Computed values

| Crystal | Case | Theory | Remark | Result |
|---|---|---|---|---|
| first transition state in the aqueous cleavage of the B-O bond of [B(OH)3-OSiH3]⁻ (a cluster model of borosilicate glass) by water | 3 further explicit waters, in pure water, dissociative path; at this point: B-O breaks | B3LYP-D4/C-PCM | - | interatomic distance r(B-O) for the bond to the departing group 2.043 Å; imaginary frequency (absolute value) 261 1/cm |
| the second transition state in the aqueous cleavage of the B-O bond of B(OH)2-OSi(OH)3 (a cluster model of borosilicate glass) by H3PO4 | 2 further explicit waters, etchant at 1 mol/L, associative path; at this point: H transfer | B3LYP-D4/C-PCM | - | interatomic distance r(B-O) for the bond to the departing group 1.539 Å; imaginary frequency (absolute value) 450 1/cm |
| aqueous [B(OH)F2-OSiH3]⁻ | before reaction begins at the bond denoted by the dash | B3LYP-D4/C-PCM | continuum solvation is poor at so high a charge | interatomic distance r(B-O) for the bond to the departing group 1.451 Å |
| second intermediate in the aqueous cleavage of the B-O bond of B(OH)2-OSi(OH)3 (a cluster model of borosilicate glass) by acid hydrolysis with H3O⁺ | 1 further explicit water, etchant at 1 mol/L, associative path; at this point: adduct | B3LYP-D4/C-PCM | - | interatomic distance r(B-O) for the bond to the departing group 1.555 Å |
| intermediate of the gas-phase ligand exchange Co(acac)2 + BH3 → CoH(acac) + BH2OC(CH3)(CHC(CH3)(O)) | quartet, with both the old and the new bonds; acac: acetylacetonate | ωB97X-D3(BJ) | - | r(B–O) for the bond made in the reaction 1.55 Å; boron-oxygen bond order from Mayer analysis for the bond that the reaction forms 0.60 |
| first intermediate in the aqueous cleavage of the B-O bond of B(OH)2-OSi(OH)3 (a cluster model of borosilicate glass) by water (helped by F⁻) | 3 further explicit waters, etchant at 1 mol/L, associative path; at this point: adduct | B3LYP-D4/C-PCM | - | interatomic distance r(B-O) for the bond to the departing group 1.467 Å |
| gaseous B(OEt) | name: ethoxoboron | ωB97X-D3(BJ) | - | d(B–O) 1.282 Å |
| intermediate in the aqueous cleavage of the B-O bond of B(OH)2-OPO(OH)2 (a cluster model of borophosphosilicate glass) by F⁻ | 3 further explicit waters, etchant at 1 mol/L, associative path; at this point: adduct | B3LYP-D4/C-PCM | - | interatomic distance r(B-O) for the bond to the departing group 1.509 Å; d(B–F) of the new bond 1.427 Å; ∠(new ligand–central atom–leaving group) 105 degrees |